DFT results

| crystal | symmetry | case | functional | remark | calculated energy gap [eV] |
|---|---|---|---|---|---|
| W-Co-Pt compound WCoPt2 | I4/mmm | - | DFT (PBEsol) | - | 0.00 |
| Ag2KSbSe4 | I-42m | (100) surface, 17.5 Å slab | hybrid DFT (HSE06) | doubtful: the cells may differ in a second way, such as a distortion that only some of them made, so their differences needn't come from the stated change | 1.38 |
| Cd3Mg2SSe4 | Cm | - | WC | - | 0.94 |
| ordered Sr0.5Ca0.5O2 | C2/m | (010) surface, 7.1 Å slab | HISS | - | 4.39 |
| Rb2TeAt6 | I4/m | (101) surface, 6.7 Å slab | hybrid DFT (HSE06) | - | 2.09 |
| ordered CaS0.8Se0.2 | C2/m | (010) surface, 6.0 Å slab | DFT (PBEsol) | - | 1.37 |
| Sr-Ca-Au compound SrCa2Au3 | P4/mmm | - | hybrid DFT (HSE06) | - | 0.00 |
| francium ruthenium fluoride (FrRuF6) | R-3m | (11-20) surface, 12.2 Å slab | hybrid DFT (HSE06) | - | 3.59 |